Computed values

Crystal  Case  Theory  Remark  Result
organosilicate glass (SiCOH) with CH3/Si = 1 (Si₂₂C₂₂O₃₃H₆₆ model)  reaction Si-CH3 + CH3OH → Si-OCH3 + CH4 of one molecule with one Si-CH3 bond, at one 1.85 Å bond picked for a low product, with the attacked Si bonded to 3 O and 1 C, and the leaving C to 3 H and 1 Si at angles of 111°, 111° and 112° to the bond, at the transition state  r2SCAN+rVV10  the glass is a bond-switching model  imaginary wavenumber with the rest of the glass held still 1130 cm-1; distance from the attacked Si to the leaving C 2.17 Å; distance from the attacked Si to the molecule's O 1.79 Å; distance from the molecule's O to the transferred H 1.11 Å; distance from the leaving C to the transferred H 1.50 Å
H-free a-SiO_xC_y with 9 at.% C (cell composition Si₄₂C₁₀O₆₄)  reaction Si-C + H2S → Si-SH + H-C of one molecule with one Si-C bond, at one 1.89 Å bond picked as typical, with the attacked Si bonded to 2 O and 2 C, and the leaving C to 4 Si at angles of 82°, 112° and 120° to the bond, at the transition state  r2SCAN+rVV10  the glass is a bond-switching model  imaginary wavenumber with the rest of the glass held still 1252 cm-1; distance from the attacked Si to the leaving C 2.37 Å; distance from the attacked Si to the molecule's S 2.37 Å; distance from the molecule's S to the transferred H 1.67 Å; distance from the leaving C to the transferred H 1.54 Å
SiOCN glass (H atomic fraction 11%, model stoichiometry Si₄₀O₄₀N₁₈C₁₀H₁₄)  reaction Si-N + H2S → Si-SH + H-N of one molecule with one Si-N bond, at one 1.74 Å bond picked as typical, with the attacked Si bonded to 3 O and 1 N, and the leaving N to 1 H and 2 Si at angles of 107° and 139° to the bond, at the transition state  r2SCAN+rVV10  the glass is a bond-switching model; the attacked bond doesn't fully break  imaginary wavenumber with the rest of the glass held still 1129 cm-1; distance from the attacked Si to the leaving N 1.91 Å; distance from the attacked Si to the molecule's S 2.39 Å; distance from the molecule's S to the transferred H 1.62 Å; distance from the leaving N to the transferred H 1.38 Å
amorphous HfSiO4  reaction Si-O + CH3OH → Si-OCH3 + H-O of one molecule with one Si-O bond, at one 1.66 Å bond picked as typical, with the attacked Si bonded to 4 O, and the leaving O to 1 Si and 2 Hf at angles of 100° and 101° to the bond, at the transition state  r2SCAN+rVV10  a learned potential made the glass; the highest of 2 saddles; a higher saddle may lie on the way  imaginary wavenumber with the rest of the glass held still 951 cm-1; distance from the attacked Si to the leaving O 1.78 Å; distance from the attacked Si to the molecule's O 1.83 Å; distance from the molecule's O to the transferred H 1.38 Å; distance from the leaving O to the transferred H 1.09 Å